Simulation summary

## WC [P-6m2], WC structure, sheared on the (11-20) plane in the [0001] direction, all other stresses zero
r²SCAN results
W-C bond length (most elongated bond of this type) under a shear strain of 0%: 2.199 Å
W-C bond length (most elongated bond of this type) under a shear strain of 1.4%: 2.213 Å
W-C bond length (most elongated bond of this type) under a shear strain of 3.5%: 2.234 Å
W-C bond length (most elongated bond of this type) under a shear strain of 7%: 2.273 Å
W-C bond length (most elongated bond of this type) under a shear strain of 10.5%: 2.315 Å
W-C bond length (most elongated bond of this type) under a shear strain of 14%: 2.361 Å